DFT results

crystal	symmetry	case	method	result
tetragonal PdCo$_{2}$Ge$_{2}$	#127	(100) surface plane, 6.8 Å thick	LDA	net magnetic moment μ 0.23 μB per atom
Fr2WBr6	-	film with its surfaces parallel to the (111) planes, ~12 Å thick, indexed on the ordered crystal's axes, outermost Br replaced by Cl	r²SCAN	electron work function 3.78 eV